Simulation summary

Q: What does HSE06 on r²SCAN geometries give for an O atom (bonded to 2 In and 2 Ga; 3.50 Å from the defect) at interstitial H (charge -1; as H on metal; nearest metals In at 1.8 Å, In at 1.9 Å, Zn at 3.0 Å, In at 3.2 Å and Ga at 3.2 Å) in amorphous 3:2:1 indium-gallium-zinc oxide (remark: such values missed their lab check; a learned potential made the glass; usually not the lowest form at this charge; includes a lasting rearrangement of the glass)?
A: The ¹⁷O quadrupolar coupling constant C_Q is 5.08 MHz.

Q: What does r2SCAN meta-GGA give for an O atom (bonded to 3 In and 1 Zn; 3.50 Å from the defect) at an O vacancy holding one H (charge -1; as H on metal; the missing O was bonded to 3 In and 1 Zn; nearest metals In at 2.0 Å, In at 2.0 Å, Zn at 2.3 Å, In at 2.7 Å and Zn at 3.2 Å) in amorphous 4:2:3 indium-gallium-zinc oxide (remark: such values missed their lab check; a learned potential made the glass; it may ionize in a larger cell; metals trap two of the electrons, and in HSE06 such forms are almost never as stable as charge +1)?
A: The ¹⁷O quadrupolar coupling constant C_Q is 2.33 MHz and the EFG tensor asymmetry is 0.77.

Q: What does r²SCAN+rVV10 give for the Si dangling bond with one Ge, one O and one Si neighbour near the interface of HfO₂/SiO₂ on (001)-oriented Si₀.₅Ge₀.₅ strained to Si (0.7 Å into the Si0.5Ge0.5 from interface 1, the upper (001) face of Si0.5Ge0.5 against SiO2, total charge 0, reaction: among the atoms of Si• + H2S, a step that breaks Ge-Si, Hf-S and S-H and forms Si-H and Si-S) (remark: one path at one site in one model; a more direct path may be much lower; not checked against measurements)?
A: The ETS − EIS is 1.89 eV and the reverse activation energy is 1.83 eV.

Task: estimate the rev-vdW-DF2 result for the reaction Ti(C6H6)2* → Ti(cyclo[CCHCHCHCHCH])(C6H6)* + H* on Si/Ti-terminated C54-TiSi2(131) (axes a < b < c) (remark: this method puts whole depositions too far uphill).
Answer: ΔE_rxn (species adsorbed separately) -1.54 eV

Task: estimate the rev-vdW-DF2 result for an adsorbed H atom on the Si-terminated tetragonal WSi₂(112) surface precovered with 12.1 Si atoms/nm² (1.24 nm² cell) (remark: the surface itself rearranges).
Answer: shortest H-Si distance (adsorbate H, surface Si) 1.50 Å

Task: estimate the G0W0@ωB97X-D3(BJ)//ωB97X-D3(BJ) result for gaseous SnCl2I (name: dichloroiodotin) (remark: not checked against measurements).
Answer: ionization energy of occupied level 1, counted from the highest, degenerate levels grouped 9.3 eV, ionization energy of occupied level 2, counted from the highest, degenerate levels grouped 10.4 eV, ionization energy of occupied level 3, counted from the highest, degenerate levels grouped 10.6 eV, ionization energy of occupied level 4, counted from the highest, degenerate levels grouped 11.6 eV, ionization energy of occupied level 5, counted from the highest, degenerate levels grouped 11.8 eV and ionization energy of occupied level 6, counted from the highest, degenerate levels grouped 12.0 eV

Q: What does BEEF-vdW on rev-vdW-DF2 geometries give for an ordered monolayer of the thiol C18H38S (R-SH → RS* + ½ H2, R = octadecyl) on Al(111) (clean surface) (4.15 molecules per nm², 2 per cell) (remark: this kind of calculation missed its lab check; such changes were mostly too negative; a thicker slab binds a little more weakly)?
A: The change in work function after coating (Δφ) is -0.88 eV.

Task: estimate the ωB97M-V//ωB97X-D3(BJ) result for the product complex of the gas-phase ligand exchange RhH2Cl + AlH3 → RhH3 + AlH2Cl (singlet) (remark: not checked against measurements).
Answer: relative enthalpy ΔH at 298 K (isolated reactants taken as zero) -289.4 kJ/mol

Task: estimate the r²SCAN+rVV10 result for an O vacancy near the interface of orthorhombic HfO₂(100) on amorphous SiO₂ (1.9 Å into the amorphous SiO2 from interface 1, total charge 0, reaction: Si-Si + H2 → Si-H + H-Si) (remark: one path at one site in one model; may include a change elsewhere in the stack; not checked against measurements).
Answer: initial-state energy on the reaction path, measured from the bare neutral site and isolated H₂ 0.02 eV and transition-state energy relative to the isolated neutral site and gas-phase H₂ 2.41 eV

Task: estimate the PW6B95-D3(BJ)//ωB97X-D3(BJ) result for the reactant complex of the gas-phase silylation Cu(acac)2 + SiHCl3 → Cu(SiCl3)(acac) + Hacac (doublet; Hacac: acetylacetone (enol), acac: acetylacetonate) (remark: not checked against measurements).
Answer: relative enthalpy ΔH at 298 K (isolated reactants taken as zero) -26.8 kJ/mol

Task: estimate the r²SCAN with HSE06 band edges result for Co on Zr's site in Pb2ZrTiO6 in R3m (in the growth that favours it most, with chemical potentials relative to the elements of -1.77 eV for Co and -9.04 eV for Zr) (remark: not checked against measurements).
Answer: E_f(q = -3, EF = E_VBM) 6.87 eV and formation energy (EF = Eg/2) -0.13 eV

Task: estimate the HSE06 on r²SCAN+rVV10 geometries result for (Zn, Ti)-codoped w-AlN with Zn on 8.33% and Ti on 8.33% of cation sites ((0001) film at -2% biaxial strain, one quasi-random Al40Zn4Ti4N48 cell, uniform polarization reversal through the layered hexagonal structure) (remark: not checked against measurements).
Answer: energy barrier to polarisation reversal, ΔEb 507.2 meV per formula unit

Q: What does HSE06 hybrid DFT give for Re(Si) in low quartz (silicon(IV) oxide) (charge +2, spin 1/2, about C2 symmetry, nucleus: Re with 4 O at 1.77 Å, part of the defect and with the most spin)?
A: The local spin population from Voronoi analysis is 0.655 electrons, the s contribution to the site's PAW-sphere spin magnetisation is 0.014 electrons, the Np↑ − Np↓ in the atom's PAW sphere is -0.004 electrons and the d-projected spin magnetization within the atom's PAW sphere is 0.653 electrons.

Q: What does TASK give for the N-on-C substitutional center near the interface of SiO₂ with the polar basal planes of 4H-SiC (3.9 Å into the 4H-SiC from interface 1, the Si face, (0001), of 4H-SiC against SiO2) (remark: one site in one model; one charge is only metastable; the same calculation in HSE06 missed its lab check)?
A: The (+1/0) charge transition level above the VBM of 4H-SiC is 3.15 eV.

Q: What does r²SCAN-D4//ωB97X-D3(BJ) give for the reactant complex of the gas-phase abstraction Cu(hfac)(vtms) + H → Cu(Si(CH2)(CH3)2(CHCH2))(hfac) + H2 (doublet; hfac: hexafluoroacetylacetonate, vtms: vinyltrimethylsilane, SiC5H12) (remark: not checked against measurements)?
A: The relative enthalpy ΔH at 298 K (isolated reactants taken as zero) is -53.4 kJ/mol.

Task: estimate the G0W0@ωB97X-D3(BJ)//ωB97X-D3(BJ) result for gaseous Zr(NEtMe)2 (name: bis(ethylmethylamido)zirconium) (remark: not checked against measurements; a ground state's spin is unsure; spin-contaminated).
Answer: ionization energy of occupied level 7, counted from the highest, degenerate levels grouped 12.6 eV, ionization energy of occupied level 8, counted from the highest, degenerate levels grouped 13.2 eV, ionization energy of occupied level 9, counted from the highest, degenerate levels grouped 14.0 eV, ionization energy of occupied level 10, counted from the highest, degenerate levels grouped 14.6 eV, ionization energy of occupied level 11, counted from the highest, degenerate levels grouped 14.7 eV and ionization energy of occupied level 12, counted from the highest, degenerate levels grouped 15.1 eV

Q: What does r2SCAN meta-GGA give for an O atom (bonded to 2 Ga and 1 Zn; 3.96 Å from the defect) at interstitial H (charge +1; as a hydroxyl; nearest metals Zn at 2.4 Å, Ga at 2.4 Å, Zn at 2.4 Å, Ga at 2.6 Å and Zn at 3.0 Å) in amorphous ternary oxide containing gallium and zinc in a mole ratio of 1 to 1 (remark: not checked against measurements; a learned potential made the glass; without the cell's charged background, about 0.2 eV higher per unit of positive charge; with the core hole its sign may differ)?
A: The O 1s XPS binding energy shift (initial-state approximation) referenced to the mean of all O sites in the defect-free film is 0.01 eV and the initial-state ΔBE(O 1s) vs. the same atom without the defect is 0.07 eV.

Q: What does BEEF-vdW on rev-vdW-DF2 geometries give for an ordered monolayer of the amine C6H7N (R-NH2 → RNH2*, R = phenyl) on bare hex-La₂O₃(0001) (4.99 molecules per nm², 2 per cell) (remark: not checked against measurements)?
A: The ΔE_rxn per molecule (vs uncoated surface + gas, negative if favourable) is -0.45 eV.

Q: What does r2SCAN meta-GGA give for Al-site Co at an a-type TED in hexagonal aluminium nitride in P6₃mc, No. 186 (Burgers vector 1/3⟨11-20⟩, line along [0001], glide plane (1-100), core structure: 4 ring, one defect per 10.0 Å of line) (remark: this method missed its lab check in Si; the clean core has a lower form, which was corrected for)?
A: The defect–dislocation binding energy for q = -1, positive for attraction is 1.32 eV, the defect–dislocation binding energy for q = +1, positive for attraction is 1.51 eV and the defect–dislocation binding energy for q = 0, positive for attraction is 1.35 eV.

Task: estimate the r2SCAN meta-GGA result for C on As's site next to interstitial H in cubic BAs in F-43m (charge 0, C3v symmetry, local vibrational mode: the 4th highest of 9).
Answer: ω_harm 781 cm⁻¹ and harmonic vibrational wavenumber after ¹²C → ¹³C isotopic substitution of the defect's C 766 cm⁻¹

Q: What does r2SCAN meta-GGA give for Ge(Zn) in zinc monoselenide (net spin 0 μB at charge +2 and 1 μB at charge +1) (remark: such values missed their lab check)?
A: The Franck–Condon relaxation energy in charge state +2 after a vertical transition from charge state +1 is 0.49 eV, the S (q = +2, from the q = +1 geometry) is 23, the effective harmonic phonon energy of the q = +2 potential energy curve in the +2/+1 configuration coordinate diagram is 21 meV, the Franck–Condon relaxation energy in charge state +1 after a vertical transition from charge state +2 is 0.54 eV, the S (q = +1, from the q = +2 geometry) is 27 and the effective harmonic phonon energy of the q = +1 potential energy curve in the +2/+1 configuration coordinate diagram is 20 meV.

Q: What does r2SCAN meta-GGA give for a Ga atom (bonded to 5 O; to 6 O without the defect; 2.64 Å from the defect) at interstitial H (charge +1; as a hydroxyl; nearest metals Ga at 2.3 Å, Ga at 2.6 Å, Ga at 2.7 Å, Ga at 2.7 Å and Ga at 2.9 Å) in Ga₂O₃ with an amorphous structure (remark: such values missed their lab check; a learned potential made the glass)?
A: The ⁷¹Ga quadrupolar coupling constant C_Q is -19.1 MHz and the EFG tensor asymmetry is 0.66.

Q: What does r²SCAN ΔSCF give for a Ga atom (with a share of the trapped electrons; neighbours O at 1.88, 1.91 and 1.93 Å; nearest metal In at 2.63 Å; 2.63 Å from the defect) at interstitial H (charge -1; as a hydroxyl; nearest metals Ga at 2.5 Å, Ga at 2.5 Å, Ga at 2.6 Å, Ga at 2.6 Å and Ga at 2.9 Å) in amorphous In-Ga oxide (In:Ga = 1:5) (remark: not checked against measurements; a learned potential made the glass; metals trap two of the electrons, and in HSE06 such forms are almost never as stable as charge +1; includes a lasting rearrangement of the glass; without the cell's charged background, about 0.2 eV higher per unit of positive charge)?
A: The XPS chemical shift ΔEb of the Ga 2p level relative to its mean in the defect-free film is -0.41 eV.

Q: What does LAK on r²SCAN geometries give for an In atom (bonded to 6 O; 3.65 Å from the defect) at an O vacancy (charge 0; the missing O was bonded to 1 In and 2 Zn; nearest metals In at 1.3 Å, Zn at 1.7 Å, Zn at 2.7 Å, Zn at 2.8 Å and Zn at 3.2 Å) in amorphous In-Ga-Zn oxide (In:Ga:Zn = 5:1:6) (remark: such values missed their lab check, which had only other elements; a learned potential made the glass; includes a lasting rearrangement of the glass)?
A: The ¹¹⁵In quadrupole coupling C_Q (eQV_zz/h) is -136 MHz.